First-principles data

Zn at the Σ19 (331)[1-10] symmetric tilt grain boundary in fcc Cu, substituting for Cu, 3.59 solute atoms per nm²; LAK + Landauer transport (remark: the same calculation in r2SCAN missed its lab check on pure metals' clean boundaries; may not be converged); excess specific resistance relative to the clean boundary: 0.024 fΩ m²; area-specific resistance: 0.288 fΩ m²; mean probability of electron backscattering at the interface: 24.9 %; specific Landauer conductance (per unit area): 0.8670 ×10¹⁵ S/m²
NiAl (CsCl-type) Σ9[1-10](221) STGB with Ta on Ni sites, 1.35 solutes per nm² of boundary; PBEsol + Landauer transport (remark: the same calculation in r2SCAN missed its lab check on pure metals' clean boundaries; a lower structure may exist; may not be converged); excess specific resistance relative to the clean boundary: 0.070 fΩ m²; area-specific resistance: 1.13 fΩ m²; mean probability of electron backscattering at the interface: 54.6 %; specific Landauer conductance (per unit area): 0.4836 ×10¹⁵ S/m²
Ti at the grain boundary of a Σ7 (321)[-111] symmetric tilt bicrystal of fcc Ir, on Ir sites, solute coverage 1.21 atoms/nm²; PBEsol + Landauer transport (remark: the same calculation in r2SCAN missed its lab check on pure metals' clean boundaries; the solute hardly binds there; the solute's site lies off the boundary plane; may not be converged); excess specific resistance relative to the clean boundary: 0.037 fΩ m²; area-specific resistance: 0.761 fΩ m²; mean probability of electron backscattering at the interface: 60.6 %; specific Landauer conductance (per unit area): 0.7962 ×10¹⁵ S/m²
O impurity in the Σ19 (116)[1-10] symmetric tilt boundary of bcc tungsten, interstitial solute, N/A = 1.62 nm⁻²; r2SCAN + Landauer transport (remark: this method missed its lab check on pure metals' clean boundaries; the functionals differ widely on the added resistance; may not be converged); excess specific resistance relative to the clean boundary: -0.030 fΩ m²; area-specific resistance: 1.27 fΩ m²; mean probability of electron backscattering at the interface: 52.8 %; specific Landauer conductance (per unit area): 0.4145 ×10¹⁵ S/m²
Co_Ru at the Σ7 (321)[-111] STGB in CsCl-type RuAl, 1.0 solutes per nm² of boundary; PBEsol + Landauer transport (remark: the same calculation in r2SCAN missed its lab check on pure metals' clean boundaries; what a magnetic solute adds depends strongly on the functional; the functionals differ on the solute's moment; may not be converged; its magnetic state is unsure); excess specific resistance relative to the clean boundary: -0.11 fΩ m²; area-specific resistance: 0.959 fΩ m²; mean probability of electron backscattering at the interface: 56.7 %; specific Landauer conductance (per unit area): 0.5914 ×10¹⁵ S/m²
Ni impurity at the hcp Ru (10-13)[1-210] symmetric tilt GB, on Ru sites, solute coverage 4.5 atoms/nm²; PBEsol + Landauer transport (remark: the same calculation in r2SCAN missed its lab check on pure metals' clean boundaries; may not be converged); excess specific resistance relative to the clean boundary: 0.103 fΩ m²; area-specific resistance: 0.423 fΩ m²; mean probability of electron backscattering at the interface: 42.5 %; specific Landauer conductance (per unit area): 1.005 ×10¹⁵ S/m²
Mg impurity in the coherent twin boundary (Σ3 [1-10](111) symmetric tilt) of FCC Rh, on Rh sites, solute coverage 5.33 atoms/nm²; PBEsol + Landauer transport (remark: the same calculation in r2SCAN missed its lab check on pure metals' clean boundaries; may not be converged); excess specific resistance relative to the clean boundary: 0.371 fΩ m²; area-specific resistance: 0.449 fΩ m²; mean probability of electron backscattering at the interface: 49.7 %; specific Landauer conductance (per unit area): 1.108 ×10¹⁵ S/m²
interstitial F at the Σ3 (112)[1-10] symmetric tilt grain boundary in L12 Al3Sc, 0.61 solutes per nm² of boundary; LAK + Landauer transport (remark: the same calculation in r2SCAN missed its lab check on pure metals' clean boundaries; may not be converged); excess specific resistance relative to the clean boundary: -0.020 fΩ m²; area-specific resistance: 1.75 fΩ m²; mean probability of electron backscattering at the interface: 49.6 %; specific Landauer conductance (per unit area): 0.2830 ×10¹⁵ S/m²
Cu-for-Si substitution at the (011) twin boundary of MnP-structure NiSi, 1.51 solutes per nm² of boundary; PBEsol + Landauer transport (remark: the same calculation in r2SCAN missed its lab check on pure metals' clean boundaries; the solute hardly binds there; the solute's site lies off the boundary plane; may not be converged); excess specific resistance relative to the clean boundary: 0.18 fΩ m²; area-specific resistance: 1.97 fΩ m²; mean probability of electron backscattering at the interface: 52.8 %; specific Landauer conductance (per unit area): 0.2688 ×10¹⁵ S/m²
P occupying Ti sites at the (101) twin plane in C54 TiSi2, solute loading 1.24 atoms nm⁻², a the shortest axis, c the longest; PBEsol + Landauer transport (remark: the same calculation in r2SCAN missed its lab check on pure metals' clean boundaries; may not be converged); excess specific resistance relative to the clean boundary: 0.371 fΩ m²; area-specific resistance: 1.34 fΩ m²; mean probability of electron backscattering at the interface: 46.3 %; specific Landauer conductance (per unit area): 0.3452 ×10¹⁵ S/m²
substitutional Ag on the Al sublattice at the (211) twin boundary of θ-CuAl2, 1.36 solutes per nm² of boundary; PBEsol + Landauer transport (remark: the same calculation in r2SCAN missed its lab check on pure metals' clean boundaries; may include another fault beside the boundary; may not be converged); excess specific resistance relative to the clean boundary: 0.124 fΩ m²; area-specific resistance: 0.991 fΩ m²; mean probability of electron backscattering at the interface: 49.4 %; specific Landauer conductance (per unit area): 0.4989 ×10¹⁵ S/m²
Sc at the Σ7(321)[-111] symmetric tilt GB in bcc Mo, on Mo sites, solute coverage 2.69 atoms/nm²; PBEsol + Landauer transport (remark: the same calculation in r2SCAN missed its lab check on pure metals' clean boundaries; the solute changed the boundary's structure; may not be converged); excess specific resistance relative to the clean boundary: 0.15 fΩ m²; area-specific resistance: 0.888 fΩ m²; mean probability of electron backscattering at the interface: 52.2 %; specific Landauer conductance (per unit area): 0.5882 ×10¹⁵ S/m²